Calculated properties

With r2SCAN, we obtain for monoclinic Ag2 Cr2 Ni1 S6 in C2/m, #12 a TN of 127 K.

With r²SCAN shifted to the HSE06 gap, we obtain for triclinic Cr1 F12 Rb6 in P-1, #2 an ideal solar cell efficiency η (thickness L = 0.5 μm, direct absorption) of 4.4 %.

With r2SCAN, we obtain for cubic Mn1 Ti1 in Fd-3m, #227 a 3d-projected local density of states at the Fermi level per eV per titanium atom of 0.86 and a 3d-projected local density of states at the Fermi level per eV per manganese atom of 0.34.

Calculations on rhombohedral Bi2 Ge1 Se4 in R3m, #160 with r²SCAN+rVV10 and r²SCAN yield a polaronic hole mass of 0.57 m₀.

Calculations on tetragonal Ag1 Ca2 Ge3 Pt4 in P-4m2, #115 with r2SCAN yield an electric field gradient (EFG) Vzz at silver nuclei of 0.15 ×10²¹ V/m².

With r²SCAN+rVV10, we obtain for the 197Au Mössbauer spectrum of BaAgAuGeS4 in C2 an Au quadrupole splitting of -4.40 mm/s, an electric field gradient (EFG) Vzz at gold nuclei of -41.4 ×10²¹ V/m² and an asymmetry parameter of the electric field gradient at Au of 0.13.

Calculations on triclinic Cr3 Mn1 O24 P6 Te2 in P1, #1 with r²SCAN+U yield a conduction-band effective mass of 17.00 m₀.

Calculations on cubic Mn4 Sc1 Zr1 in F-43m, #216 with r²SCAN with spin–orbit coupling yield a μ_orb of Mn (spins ∥ a) of 0.006 Bohr magnetons and an orbital moment μL of Mn for b-axis magnetisation of 0.006 Bohr magnetons.

With r2SCAN, we obtain for M-LiTa3O8 a Ta-projected ⟨ωph⟩ of 177 cm⁻¹.

With r2SCAN, we obtain for tetragonal Ge1 P1 Sr4 in P4/mmm, #123 a modulus of the germanium nuclear quadrupole coupling e²Qq/h of 0.706 MHz, a highest nuclear quadrupole resonance frequency of germanium of 0.118 MHz and an electric field gradient (EFG) Vzz at phosphorus nuclei of -0.01 ×10²¹ V/m².

With r²SCAN with spin–orbit coupling, we obtain for Fe4Ni7Cu in P-1 an orbital moment μL of Cu for spins parallel to [0.08 1 −0.40] of 0.003 Bohr magnetons and an orbital moment μL of Cu for spins parallel to [0.26 0.47 1] of 0.005 Bohr magnetons.

With r2SCAN, we obtain for the 193Ir Mössbauer spectrum of Co3Ni3Ir in P63/m an Ir quadrupole splitting of -0.56 mm/s, an electric field gradient (EFG) Vzz at iridium nuclei of -3.61 ×10²¹ V/m² and an asymmetry parameter of the electric field gradient at Ir of 0.00.